- corundum (Al$_{2}$O$_{3}$), tantalum in an interstitial position, most stable geometry for each charge state: r2SCAN (remark: the supercell may bias an open shell's anisotropy; not checked against measurements) ∂E^f/∂ε$_{biax}$, (001) plane, tensile ε > 0, q = +1, E$_{F}$ = VBM -494 meV/%, rate of change of formation energy with axial tensile strain, stress applied along [100] only, charge +1, electron chemical potential at the valence band maximum -174 meV/%